{"formula": "the reaction Rh(cod)(Cp)* → Rh(cod)* + (Cp)* on Rh(211) precovered with 11.2 H per nm²", "case": "1.78 nm² cell, cod: 1,5-cyclooctadiene", "xc": "r²SCAN+rVV10//rev-vdW-DF2", "remark": "the same calculation in rev-vdW-DF2 missed its lab check on clean surfaces' barriers; the barrier may be too high, as the path starts above the reactants' lowest state; the slab's lower magnetic state isn't used", "energy of the transition state relative to the gas-phase reactant [eV]": -2.13, "energy of the transition state less that on the clean surface, both relative to the gas [eV]": 1.32}
{"formula": "the reaction Mo((CH3)3CN)2(N(CH3)2)2* → Mo((CH3)3CN)2(CH3NCH2)(N(CH3)2)* + H* on Mo(110) precovered with 14.3 Al per nm²", "case": "1.75 nm² cell", "xc": "RPBE//rev-vdW-DF2", "energy of the transition state relative to the gas-phase reactant [eV]": 2.31, "energy of the transition state less that on the clean surface, both relative to the gas [eV]": 2.26}
{"formula": "the reaction Ru(C2H5)Cp(CO)2* → RuCp(CO)2* + C2H5* on Ru(0001) precovered with 3.1 C2H5 per nm²", "case": "1.59 nm² cell", "xc": "rev-vdW-DF2", "remark": "this method missed its lab check on clean surfaces' barriers; the barrier may be too high, as the path starts above the reactants' lowest state; any barrier to entering the layer is left out", "energy of the transition state relative to the gas-phase reactant [eV]": -1.84}
{"formula": "reaction IrCp(CO)2* → Ir(cyclo[CCHCHCHCH])(CO)2* + H* on Ir(211) precovered with 7.7 O per nm²", "case": "1.82 nm² cell", "xc": "RPBE//rev-vdW-DF2", "remark": "further bonds break past the saddle", "energy of the transition state relative to the gas-phase reactant [eV]": 1.51, "energy of the transition state less that on the clean surface, both relative to the gas [eV]": 3.52}